Compound  Symmetry  Case  Method  Remark  Result
Hf2ZnN  R-3m  -  DFT-HSE06  -  lowest optical phonon at the zone centre (negative if imaginary) 117.6 cm⁻¹
MoCoRh5In  Pmmm  -  DFT-r2SCAN  without LO-TO splitting  highest zone-center phonon frequency 242 cm⁻¹
inverse perovskite Sc3AlC  -  -  SCAN+rVV10  -  volume 18 Å³ per atom
NbTaCo  Imma  -  MACE-MPA-0 (machine-learned potential)  -  shear modulus (Hill average) 74.09 GPa; Young's modulus (Hill average) 198.1 GPa; Poisson's ratio (Hill average) 0.337; longitudinal speed of sound in a polycrystal 5.092 km/s; transverse speed of sound in a polycrystal 2.525 km/s; elastic Debye temperature 335.9 K
Ba2SrZn  P4/mmm  -  rMS-RPBEl  -  formation energy -0.1 eV per atom
Ca2PtH4  I4/mmm  -  DFT-r2SCAN  -  density 5.458 g/cm³; mean distance to the nearest neighbour 1.989 Å; lattice constant a 3.556 Å; lattice constant c 13.44 Å; mean distance from the Ca site to its 8 nearest neighbours 2.392 Å
Sc2ZrZn3  P4/mmm  -  MACE-MPA-0 (machine-learned potential)  -  shear modulus (Hill average) 43.85 GPa; Young's modulus (Hill average) 109.6 GPa; elastic constant C11 101.0 GPa; elastic constant C12 55.21 GPa; elastic constant C13 60.13 GPa; elastic constant C33 106.5 GPa
Zr2Nb2AlGa  Cmcm  -  PET-MAD-S 1.6 (machine-learned potential)  -  volume 19 Å³ per atom
K2ScInI4Br2  P-1  -  DFT-PBEsol  -  lowest optical phonon at the zone centre (negative if imaginary) 28.55 cm⁻¹; mean electronic relative permittivity 4.593; long-wavelength refractive index (mean over directions) 2.143
ScLaPt2Al2  P-3m1  P = 12 GPa  DFT-r2SCAN  without LO-TO splitting  highest zone-center phonon frequency 368 cm⁻¹
BaYAgS3  Cmcm  -  DFT-r2SCAN  -  hole mass (harmonic mean over directions) 0.616 m_e; shear modulus (Hill average) 28.78 GPa; Young's modulus (Hill average) 73.53 GPa; Poisson's ratio (Hill average) 0.277; longitudinal speed of sound in a polycrystal 4.376 km/s
VMo2N3  R32  -  vdW-DF-cx  -  density of states within about 0.4 eV of the Fermi level 0.525 states/eV per atom
Zr3Te5Se  R3  -  BEEF-vdW  -  formation energy -0.9 eV per atom
ordered Mg0.25Cd0.25Zn0.5O  P-42m  -  DFT-HSE06  -  calculated smallest direct gap 2.417 eV
beta-PbO2  P42/mnm  +1.5% biaxial strain in the (110) plane  DFT-PBEsol  -  lowest optical phonon at the zone centre (negative if imaginary) 40.91 cm⁻¹
TaNb2MoP4  Pmm2  -  OFR2  -  formation energy -0.9 eV per atom
LaCN2I  P2_1/m  -  DFT-r2SCAN  -  mean distance from the I site to its 16 nearest neighbours 3.533 Å
ordered In0.4Ga0.4Al0.2Sb  Imm2  -  PET-OMAD-S (machine-learned potential)  -  lowest optical phonon at the zone centre (negative if imaginary) 36.30 cm⁻¹
SnPbTi2O6  I4mm  -  DFT-PBEsol  -  bulk modulus 73 GPa
Mg2Nb2O7  C2/m  -  DFT-HSE06  -  lowest optical phonon at the zone centre (negative if imaginary) 32.71 cm⁻¹
ZrTa  P4/nmm  -  SOGGA  -  lowest optical phonon at the zone centre (negative if imaginary) 104.7 cm⁻¹
Cd2HfSnO6  R3  -  DFT-r2SCAN  -  static dielectric constant 20
Zr3PdAu5Al3  Imm2  -  N12  -  formation energy -0.6 eV per atom
Ti3RuAg4  P4/mmm  using the Ti3RuPd4 cell parameters  r2SCAN+D3(BJ)-ATM  -  density of states within about 0.2 eV of the Fermi level 0.603 states/eV per atom; spin polarisation near the Fermi level 4.78 %; largest spin moment on one atom 0.695 μB